First-principles data

We ran HSE06+BSE on Cs3TaS2Se2 in Fmm2 and found that its lowest direct exciton binding energy is 1.321 eV and its first bright exciton energy EX is 2.372 eV.